First-principles data

Crystal & Symmetry & Method & Result & experiment \\
\hline
TiTaAuN & P-3m1 & r²SCAN & density 13.09 g/cm³; energy above competing phases 67 meV/atom; cohesive energy 6.20 eV/atom; states at Fermi level 0.65 per eV per atom & - \\
RuB2 & Pmmn & r²SCAN & density 7.58 g/cm³; energy above competing phases -14 meV/atom; cohesive energy 6.54 eV/atom; states at Fermi level 0.18 per eV per atom & density 7.567 g/cm³ (X-ray) \\
GaSi$_2$P$_3$ & P4/m, no. 83 & r²SCAN & density 2.89 g/cm³; energy above competing phases 119 meV/atom; cohesive energy 3.90 eV/atom & - \\
L10 FeNi & - & r²SCAN & density 8.52 g/cm³; energy above competing phases -8 meV/atom; cohesive energy 4.76 eV/atom; states at Fermi level 0.61 per eV per atom & FeNi (tetrataenite, P4/mmm): density 8.28 g/cm³ \\
Tl$_2$SiF$_6$ & P6$_3$mc, no. 186 & r²SCAN & density 6.39 g/cm³; energy above competing phases -51 meV/atom; cohesive energy 4.44 eV/atom & Tl2SiF6 (Fm-3m): density 5.72 g/cm³ \\
Ca4LaIr2ICl & I4/mcm & r²SCAN & density 5.64 g/cm³; cohesive energy 4.25 eV/atom; states at Fermi level 0.41 per eV per atom & - \\
NdThTaSiO$_8$ & C2, no. 5 & r²SCAN & density 7.74 g/cm³; energy above competing phases 44 meV/atom & - \\
Er$_2$RhSi$_3$ & Fddd, no. 70 & r²SCAN & density 7.71 g/cm³; energy above competing phases 12 meV/atom; states at Fermi level 0.24 per eV per atom & - \\
Na$_{22}$Ge$_8$Se$_7$ & P$\bar{3}$, no. 147 & r²SCAN & density 2.81 g/cm³; energy above competing phases 48 meV/atom; cohesive energy 2.73 eV/atom & - \\
TeSe4 & Cc & r2SCAN+D4 & density 4.48 g/cm³; energy above competing phases 110 meV/atom & - \\
ZnGa$_2$GeP$_4$ & I$\bar{4}$2m, no. 121 & r²SCAN & density 4.15 g/cm³; energy above competing phases 1 meV/atom; cohesive energy 3.48 eV/atom & - \\
AgHg$_2$BSe$_4$ & I$\bar{4}$, no. 82 & r2SCAN+rVV10 & density 7.31 g/cm³; energy above competing phases 49 meV/atom; cohesive energy 2.88 eV/atom & - \\
Mg3V2O8 & I-4 & r2SCAN+U & density 3.40 g/cm³; energy above competing phases 19 meV/atom & Mg3V2O8 (orthorhombic, Cmce): density 3.473 g/cm³ (calculated from X-ray cell) \\
Sr$_4$AcAsSe$_4$ & I4/mmm, no. 139 & r2SCAN+rVV10 & density 5.18 g/cm³; energy above competing phases 14 meV/atom; cohesive energy 4.80 eV/atom & - \\
ScSCl & Pmmn, no. 59 & vdW-DF3-opt2 & density 2.75 g/cm³ & - \\
Ti$_2$V$_2$O$_9$ & C2/m, no. 12 & r2SCAN+rVV10 & density 3.60 g/cm³; energy above competing phases 48 meV/atom; cohesive energy 6.35 eV/atom & - \\
CsRbGdLuO4 & Pmma & r2SCAN+rVV10 & density 7.34 g/cm³; energy above competing phases 15 meV/atom; cohesive energy 5.68 eV/atom & - \\
Ta2Fe3GaAs & R3m & r²SCAN & density 11.65 g/cm³; energy above competing phases 170 meV/atom; cohesive energy 5.23 eV/atom & - \\
CuGe$_2$O$_5$ & P2$_1$/m, no. 11 & r2SCAN+U+rVV10 & density 4.86 g/cm³ & - \\
(CO2)(TeF6)2 & C2/m & r2SCAN+rVV10 & density 3.70 g/cm³; energy above competing phases 7 meV/atom; cohesive energy 3.77 eV/atom & - \\
Y$_5$Al$_3$C$_4$ & P4/mbm, no. 127 & r²SCAN & density 4.56 g/cm³; energy above competing phases 10 meV/atom; cohesive energy 5.67 eV/atom; states at Fermi level 0.35 per eV per atom & - \\
TlTe$_2$ & Pnnm, no. 58 & r2SCAN+rVV10 & density 6.97 g/cm³; energy above competing phases 110 meV/atom; cohesive energy 2.53 eV/atom; states at Fermi level 0.35 per eV per atom & - \\
Ge$_3$Sb$_2$Se$_6$ & P3m1, no. 156 & r2SCAN+D4 & density 5.51 g/cm³; energy above competing phases 70 meV/atom & - \\
MoGeSi & Pnma, no. 62 & r²SCAN & density 7.67 g/cm³; energy above competing phases 56 meV/atom; cohesive energy 4.98 eV/atom; states at Fermi level 0.07 per eV per atom & - \\